First-principles data

| crystal | symmetry | theory | remark | formation energy [eV/atom] |
|---|---|---|---|---|
| SrMn3Ni4O12 | Im-3 | PBE+U | - | -1.57 |
| cerium gold oxide Ce₂AuO₄ | #139 | WC | doubtful: it includes the strain energy of another functional's geometry | -2.37 |
| rubidium scandium tantalum oxide RbScTa₂O₆ | #121 | PBE | doubtful: it includes the strain energy of another functional's geometry | -2.49 |
| ordered Sn₀.₂₅Si₀.₂₅Ge₀.₅ | #115 | r2SCAN | - | 0.07 |
| potassium lead bromide K₂PbBr₆ | #128 | PBE | - | -1.14 |
| ordered W₀.₅Mo₀.₅S₃ | #123 | LDA | - | -0.22 |
| hafnium tantalum nitride Hf₂Ta₅N₇ | #12 | r2SCAN+SOC | doubtful: it includes the strain energy of another functional's geometry | -1.23 |
| ReMoO6 | P4mm | PBEsol | doubtful | -1.83 |